When 1T-ZrSe2 (monolayer, free-standing), defect: Se adatom is calculated with r²SCAN+rVV10 + spin-orbit coupling (remark: such values missed their lab check), the trap level Et − Ev (2+/0) is -0.50 eV, the trap depth Ec − Et (2+/0) is 1.19 eV, the defect level ε(+2/0) with respect to the vacuum level is -6.34 eV, the trap level Et − Ev (0/2−) is 0.86 eV, the trap depth Ec − Et (0/2−) is -0.17 eV and the defect level ε(0/-2) with respect to the vacuum level is -4.97 eV.